Computed values

crystal & case & method & remark & ε(+2/+1) − E_VBM, a-InGaZnO4 [eV] \\
\hline
near-interface Al_Ga with added F in a-SiO2/a-InGaZnO4 (model 2) & in the amorphous InGaZnO4, 6.4 Å away from interface 1 & HISS & one site in one model; a metastable level in HSE06; includes a wider rearrangement of the stack; its depth differs with its charge; the same calculation in HSE06 missed its lab check & 1.85 \\